## OH-terminated amorphous SiO2 (4.1 OH nm⁻²), C atom (in C4H10OSi; bonded to 3 H and O) of the adsorbed product of the step O-H* + O-Si(nPr)(OMe)2* → (O)2Si(nPr)(OMe)* + MeOH (earlier: Si(nPr)(OMe)3 binds at O-H and loses OMe as MeOH), surface coverage 0.69 nm⁻²
r²SCAN ΔSCF on r²SCAN+rVV10 geometries results
remark: its lab check passed, but had no case like this; one small patch, and a learned potential made the glass; the surface is metastable, as it has a lower form; the product may have lower forms
core-level C 1s binding energy (from the vacuum level of the adsorbate-free surface, calibrated to one measured line): 292.48 eV

## Ru(0001) with one hcp-bound O atom per four top-layer Ru atoms (2×2 periodicity), C atom (bonded to H, C and N; C-C 1.36 Å, C-N 1.38 Å) of intact adsorbed imidazole, surface coverage 0.99 nm⁻²
r²SCAN ΔSCF on r²SCAN+rVV10 geometries results
remark: its lab check passed, but had no case like this
core-level C 1s binding energy (from the Fermi level, calibrated to one measured line): 285.28 eV

## monoclinic HfO2(-111) hydroxylated to 2.3 bridged and 2.3 terminal OH groups/nm², C atom (bonded to 3 H and N; one of 8 alike) of intact adsorbed Zr(NMe2)4, surface coverage 0.76 nm⁻²
r²SCAN ΔSCF on r²SCAN+rVV10 geometries results
remark: its lab check passed, but had no case like this; at best metastable, as a reacted form is lower
core-level C 1s binding energy (from the vacuum level of the adsorbate-free surface, calibrated to one measured line): 290.08 eV